Ga8Te3Se3S2 in P3m1, #156; r2SCAN+D4; conduction-band effective mass: 0.16 mₑ
InSc3O6 in Cm, #8; DFT-LDA; conduction-band effective mass: 0.67 mₑ